A C–As defect pair (CAs–AsGa) in zinc-blende gallium(III) arsenide (space group F4̄3m) (q = -1) was studied in r²SCAN, where its q_Bader(As) for one atom 1.0 Å from the defect center equals 0.45 e, its q_Bader(Ga) for one atom 2.5 Å from the defect center equals 0.81 e, its avg. Bader charge (2 Ga sites, 2.6 Å from defect center) equals 0.81 e, its q_Bader(As) for one atom 3.2 Å from the defect center equals -0.55 e, its avg. Bader charge (2 As sites, 3.4 Å from defect center) equals -0.57 e and its avg. Bader charge (5 As sites, 4.0 Å from defect center) equals -0.68 e.